Calculated properties

Q: What does r2SCAN give for Pt in dilute solid solution in ε-Co [P4_132]?
A: The ΔH_sol(Pt on Co site) is -0.40 eV, the solution energy of Pt on the Co site at saturation is 0.07 eV and the misfit volume of substitutional platinum on the cobalt sublattice is 5.5 Å^3.